With PBEsol + defect scattering theory, we obtain for one extra B atom in cubic cobalt disilicide (CoSi2) (space group Fm-3m) (on a Co site, having kicked out the Co atom) (remark: not checked against measurements; less reliable, as a host atom has left its site; probably only metastable against splitting into two defects) a specific residual resistivity (dilute limit) of 17.5 μΩ cm per at.%.